Computed values

* α-cristobalite SiO<sub>2</sub>(101) with 4.9 single Si-OH groups per nm², reaction O-H* + Si(nPr)Cl3 → O-Si(nPr)Cl2* + HCl (first ligand exchange), cell cross-section 1.63 nm² parallel to the surface: ωB97M-V//r2SCAN+rVV10 with a CCSD(T) cluster correction (remark: r2SCAN+rVV10 missed its lab check on barriers; a higher saddle may lie on the way) surface reaction barrier from the adsorbed reactant, E<sub>act</sub> 0.90 eV, ΔE<sub>TS</sub> with reactants at infinite separation as reference 0.25 eV, reverse barrier from the adsorbed products 1.29 eV, E<sub>a</sub>,overall incl. desorption (largest energy increase from any state to a later one) 0.90 eV
* AlN(0001) with θ(NH<sub>2</sub>) = 0.75 and θ(NH<sub>3</sub>) = 0.25 per top-layer Al atom, reaction MoO2Br2 → MoO2Br2* (in which the surface's N-H bond parts), cell footprint 1.00 nm²: optB88-vdW//r2SCAN+rVV10 (remark: r2SCAN+rVV10 missed its lab check on barriers; includes a surface proton's move; the polar slab has an unscreened field) E<sub>TS</sub> − E<sub>IS</sub>, with the adsorbed state as initial state (IS) 0.74 eV
* Mo(110) with 0.9 F per nm² on its terrace, etch step *MoOF2 + *F → MoOF3(g) (the Mo is an adatom, and takes F from the terrace), 1.12 nm² cell: RPBE//r2SCAN+rVV10 (remark: not checked against measurements) E<sub>a</sub> 0.43 eV
* otherwise H-covered GaN(0001) surface at +1.5% biaxial in-plane strain, reaction NH2* + H* → NH3(g) (recombinative desorption) at two neighbouring top atoms (Ga-NH2 and Ga-H), 75% H coverage of the top-layer atoms, lateral cell area 1.08 nm²: rev-vdW-DF2//r2SCAN+rVV10 (remark: r2SCAN+rVV10 missed its lab check on barriers) E<sub>a</sub> 1.15 eV, reverse barrier from the adsorbed products 0.53 eV, E<sub>a</sub>,overall incl. desorption (largest energy increase from any state to a later one) 2.34 eV